Computed values

Q: What does PBEsol+DMFT give for Sb substituting for Mo (next to 4 S and 2 Se) in MoVS3Se in P1 (1 in 4)?
A: The largest persistent d-electron local moment in the paramagnet is 0.364 μ_B and the largest instantaneous d-shell magnetic moment is 1.839 μ_B.

Task: estimate the DFT (r2SCAN) result for a neutral Ga vacancy (10-fold site) in Mg3Ag2Ga4Al2 in P-3m1 (44-atom cell, from the pure elements) (remark: doubtful).
Answer: defect formation energy 0.1 eV

Q: What does hybrid DFT (HSE06) give for a neutral Si vacancy in In2GeSiO7 in Cm, monoclinic (44-atom cell, from the pure elements)?
A: The defect formation energy is 13.8 eV.

Task: estimate the OFR2 result for Bi substituting for Ir in Cr3Ir in Pm-3n (1 in 8).
Answer: average DOS within approximately ±0.4 eV of the Fermi level 1.288 states/eV per atom